Computed values

r2SCAN+SOC run on CrB-type ScGa, (100) surface, 4.0 Å thick film finished: average DOS within approximately ±0.2 eV of the Fermi level = 1.466 states/eV per atom
mBEEF run on Ta₃In, slab model of the (110) surface, approx. thickness 7 Å, Pb instead of the outermost In finished: average DOS within approximately ±0.2 eV of the Fermi level = 0.872 states/eV per atom
HSE run on Zr₅FeZn₄ (No. 123) finished: average DOS within approximately ±0.2 eV of the Fermi level = 0.313 states/eV per atom, spin polarization ratio near the Fermi energy = 4.25 %, maximum spin magnetic moment on a single atom = 2.364 μB
TM run on Y₂PdGe (No. 38), (010) surface, 7.7 Å thick film finished: average DOS within approximately ±0.2 eV of the Fermi level = 0.793 states/eV per atom
GGA-PBEsol run on NbCo₂Ga (No. 225) finished: average DOS within approximately ±0.2 eV of the Fermi level = 0.340 states/eV per atom, average vF = 3.110 10⁵ m/s, spin polarization ratio near the Fermi energy = 50.27 %, maximum spin magnetic moment on a single atom = 1.014 μB
TM run on body-centered cubic V finished: average DOS within approximately ±0.2 eV of the Fermi level = 1.771 states/eV per atom, average vF = 3.944 10⁵ m/s
GGA-PBEsol run on Y2Pt4InAl, (10-10) film, about 8 Å thick finished: average DOS within approximately ±0.2 eV of the Fermi level = 0.486 states/eV per atom
r2SCAN+SOC run on LaFeAl4 (Pmma), (001) surface, 6.9 Å film finished: average DOS within approximately ±0.2 eV of the Fermi level = 0.517 states/eV per atom, maximum spin magnetic moment on a single atom = 1.991 μB, largest magnitude of the atomic orbital moment μL = 0.049 μB
DFT-LDA run on Pd₄Ni, slab model of the (001) surface, roughly 9 Å in thickness, a {100} face of the cubic parent, outermost palladium substituted with lithium finished: average DOS within approximately ±0.2 eV of the Fermi level = 1.051 states/eV per atom, spin polarization ratio near the Fermi energy = -48.87 %, maximum spin magnetic moment on a single atom = 0.475 μB
r2SCAN+SOC run on Ta₃Ru (No. 225), (110) surface, 6.8 Å thick film finished: average DOS within approximately ±0.2 eV of the Fermi level = 0.950 states/eV per atom
DFT-LDA run on TiCoAl4 (Amm2), (010) surface, 9.8 Å film finished: average DOS within approximately ±0.2 eV of the Fermi level = 0.685 states/eV per atom
HISS run on Mn₂Co (No. 141), (001) surface, 5.2 Å thick film (remark: not the ground state) finished: average DOS within approximately ±0.2 eV of the Fermi level = 0.234 states/eV per atom, spin polarization ratio near the Fermi energy = 25.05 %, maximum spin magnetic moment on a single atom = 4.022 μB
WC run on CaFe₂SiP (No. 107), (100) surface, 5.8 Å thick film finished: average DOS within approximately ±0.2 eV of the Fermi level = 0.685 states/eV per atom, spin polarization ratio near the Fermi energy = -38.37 %, maximum spin magnetic moment on a single atom = 1.700 μB
GGA-PBEsol run on LaZrPd2Sb2, (11-20) film, about 9 Å thick (on the ordered crystal's own axes) finished: average DOS within approximately ±0.2 eV of the Fermi level = 0.741 states/eV per atom
r²SCAN run on Ta2Sn (I4/mmm), (101) surface, 9.8 Å film finished: average DOS within approximately ±0.2 eV of the Fermi level = 0.858 states/eV per atom
HSEsol run on Rh₃Cu₇ (No. 12), (100) surface, 12.9 Å thick film (remark: doubtful) finished: average DOS within approximately ±0.2 eV of the Fermi level = 0.611 states/eV per atom
v2-sregTM run on Zr3Sn (Pm-3m), (111) surface, 12.7 Å film finished: average DOS within approximately ±0.2 eV of the Fermi level = 1.200 states/eV per atom
HSE06+D3(BJ) run on TaPtSe3Te (Cm), sheet, 2 layers finished: average DOS within approximately ±0.2 eV of the Fermi level = 0.463 states/eV per atom
PBEsol+D3(BJ) run on BaGaAl (No. 187), (112̄0) surface, 8.9 Å thick film (remark: doubtful) finished: average DOS within approximately ±0.2 eV of the Fermi level = 0.599 states/eV per atom
HSE run on Y3Au2Ge4 (C2/m), (110) surface, 8.0 Å film finished: average DOS within approximately ±0.2 eV of the Fermi level = 0.144 states/eV per atom
r²SCAN run on Co₄Pd (No. 166), (112̄0) surface, 6.3 Å thick film finished: average DOS within approximately ±0.2 eV of the Fermi level = 0.803 states/eV per atom, spin polarization ratio near the Fermi energy = -65.17 %, maximum spin magnetic moment on a single atom = 2.136 μB
SOGGA run on HfTa₂N (No. 129), (100) surface, 9.8 Å thick film finished: average DOS within approximately ±0.2 eV of the Fermi level = 0.739 states/eV per atom
vdW-DF-cx run on LaRhP (No. 109), (110) surface, 7.2 Å thick film finished: average DOS within approximately ±0.2 eV of the Fermi level = 0.493 states/eV per atom
vdW-DF2 run on Ti3Ni (Cmcm), (001) surface, 6.1 Å film finished: average DOS within approximately ±0.2 eV of the Fermi level = 1.736 states/eV per atom
DFT-LDA run on ScMnGe (No. 139), (001) surface, 13.4 Å thick film finished: average DOS within approximately ±0.2 eV of the Fermi level = 0.835 states/eV per atom, spin polarization ratio near the Fermi energy = -29.41 %, maximum spin magnetic moment on a single atom = 1.512 μB
HSE run on VPd₃Cu₂, slab model of the (101) surface, thickness ≈ 13 Å, indexed as {301} in the underlying tetragonal cell, Au substituted for the outermost Cu finished: average DOS within approximately ±0.2 eV of the Fermi level = 0.452 states/eV per atom
GGA-PBEsol run on Ti₆In₂N, slab model of the (111) surface, around 10 Å in thickness, indices relative to the ordered structure's axes finished: average DOS within approximately ±0.2 eV of the Fermi level = 1.440 states/eV per atom
optB86b-vdW run on Y₃NiAl₃Ge₂ (No. 189), (101̄0) surface, 17.9 Å thick film finished: average DOS within approximately ±0.2 eV of the Fermi level = 0.461 states/eV per atom
rev-vdW-DF2 run on YZr₂Ga, slab model of the (110) surface, around 8 Å in thickness, indices relative to the ordered structure's axes finished: average DOS within approximately ±0.2 eV of the Fermi level = 1.149 states/eV per atom
SOGGA run on Nb4Pt (C2/m) finished: average DOS within approximately ±0.2 eV of the Fermi level = 0.837 states/eV per atom
HSE run on LaNiCuAl₂ (No. 129), (100) surface, 4.2 Å thick film (remark: doubtful) finished: average DOS within approximately ±0.2 eV of the Fermi level = 0.661 states/eV per atom
r2SCAN+rVV10 run on Sc3Pt2 (P-3m1) finished: average DOS within approximately ±0.2 eV of the Fermi level = 0.494 states/eV per atom